DFT (PBEsol) gives Ti2Cr (101) [I4/mmm] (slab thickness = 14.5 Å) a DOS within ~0.2 eV of EF of 1.669 states/eV per atom.